First-principles data

compound; symmetry; lab value; functional; result
monoclinic ordered Sr0.25Ca0.75AuAs; C2/m, #12; -; DFT-r2SCAN; "volumetric mass density 7.800 g/cm3; average nearest-neighbor distance 2.778 angstrom; cell parameter a 17.94 angstrom; b 4.433 angstrom; c-axis length 7.671 angstrom; ∠(a, c) of the conventional cell 115.3 degrees"
rhombohedral AgGaSe2; R-3m, #166; AgGaSe2 (I-42d): density = 5.71 g/cm³ (single crystal); DFT-HSE06; "volumetric mass density 5.773 g/cm3; average nearest-neighbor distance 2.506 angstrom; cell parameter a 3.805 angstrom; c-axis length 23.09 angstrom; Ga-site bond length averaged over the 6 nearest neighbours 2.589 angstrom"